DFT results

Calculations on a Ga atom (bonded to 4 O; 3.81 Å from the defect) at interstitial H (charge -1; as a hydroxyl; nearest metals Ga at 2.3 Å, In at 2.6 Å, Zn at 3.0 Å, Ga at 3.1 Å and In at 3.1 Å) in a-InGaZnO$_{4}$ at a low density of 4.75 g/cm³ with HSE06 on r2SCAN geometries (remark: such values missed their lab check; a learned potential made the glass; metals trap two of the electrons, and in HSE06 such forms are almost never as stable as charge +1) yield a ⁷¹Ga quadrupolar coupling constant C_Q of 15.8 MHz.
Calculations on one He atom in HfSiO$_{4}$ glass (at the transition state in one cell's bottleneck window, ringed by 3 hafnium, 2 silicon and 5 oxygen atoms, centered 2.01 Å from the nearest atom of the unperturbed matrix, closest approach 2.28 Å between helium and oxygen) with r2SCAN+rVV10 (remark: a learned potential made the glass) yield a rigid-host harmonic ω$_{max}$ of the guest of 540 cm-1 and a 2nd highest harmonic normal-mode frequency of the gas species with the glass network fixed of 300 cm-1.
With ωB97M-V/SMD//B3LYP-D4, we obtain for the aqueous cleavage of the Si-O bond of Si(OH)3-OAl(OH)2(H2O) (a cluster model of a silicate of Al) by HF (3 further explicit waters, etchant at 1 mol/L, associative path) (remark: this method missed its lab check; includes the metal's uptake of water; the metal may hold too few waters; forms with a further bridge, which can be much lower, were left out) an E$_{el}$(INT3, adduct) − E$_{el}$(separated reactants) of -50.7 kJ mol⁻¹, an electronic energy of the fourth transition state relative to the separated reactants (2 H transfers) of -36.3 kJ/mol, a relative electronic energy of intermediate 4 (adduct, separated reactants = 0) of -71.6 kJ mol⁻¹, an E$_{el}$(TS5, Si–O cleavage) − E$_{el}$(separated reactants) of -54.9 kJ mol⁻¹ and an E$_{elec}$(PC) rel. to isolated reactants of -77.0 kJ mol⁻¹.
Calculations on the band of the bend of CH bonded to two C and Hf (the 5th highest in wavenumber of 5 such; 3 modes per cell) at the reacting site before the step O-H* + O-Hf(C5H5)(NMe2)2* → (O)2Hf(C5H5)(NMe2)* + HNMe2 (earlier: HfCp(NMe2)3 binds at O-H and loses NMe2 as HNMe2) on amorphous SiO$_{2}$ slab bearing 4.1 OH per square nanometer of surface (1.5 nm² supercell) with GGA-PBEsol (remark: not checked against measurements; one small patch, and a learned potential made the glass) yield an IR band intensity per simulation cell (electric field along the surface normal) of 80 km/mol.